Calculated properties

formula  case  theory  remark  ML thickness (top atom of uncoated substrate to top atom of film, leaving out H) [angstrom]
clean Pt(111) single-crystal surface  ordered monolayer of the phosphonic acid C4H11O3P (R-PO(OH)2 → RPO3H* + ½ H2, R = butyl), packing density 4.28 molecules/nm², 2 per supercell  rev-vdW-DF2  this kind of calculation missed its lab check  7.1
rutile GeO₂, clean (110) surface  ordered monolayer of the alcohol C18H38O (R-OH → RO* + H*, R = octadecyl, H* on a surface anion), packing density 4.2 molecules/nm², 3 per supercell  rev-vdW-DF2  this kind of calculation missed its lab check; sensitive to the slab's thickness; protons moved, so the layer isn't quite the equation's product  17.7
bare WC(0001), ending in W  ordered monolayer of the amine C10H6F17N (R-NH2 → RNH2*, R = 1H,1H,2H,2H-perfluorodecyl), packing density 3.42 molecules/nm², 1 per supercell  rev-vdW-DF2  this kind of calculation missed its lab check  14.2
diamond(111), with one H on each top C atom  ordered monolayer of the alkene C6H12 (C-H* + R-CH=CH2 → C-CH2CH2R*, R = butyl), 4.56 molecules per nm², 1 per cell  rev-vdW-DF2  this kind of calculation missed its lab check  7.6